Zr2Al3 (Fdd2), -2% biaxial strain in the (001) plane by rVV10 => atomic volume 18.2 Å^3/atom
W₃Mo₂Ru₃ (Pm, #6), P = 5 GPa by PBEsol => atomic volume 14.6 Å^3/atom
MnPd₂Li (Fm3̄m, #225) by TM => atomic volume 13.7 Å^3/atom
Y₂NiPdGa (Imm2, #44) by PBEsol => atomic volume 19.0 Å^3/atom
TiRhPtCu (Pmmm) by SG4 => atomic volume 13.6 Å^3/atom
Ag4Bi (C2/m) by HSE06 => atomic volume 20.2 Å^3/atom
In₅BAs₄Sb₂ (P3m1, #156) by r2SCAN => atomic volume 28.4 Å^3/atom
MnFe₄Pt₃ (Pm, #6), (001) in-plane biaxial strain of +2% by r2SCAN (remark: doubtful: the cells may differ in a second way, such as a distortion that only some of them made, so their differences needn't come from the stated change) => atomic volume 14.0 Å^3/atom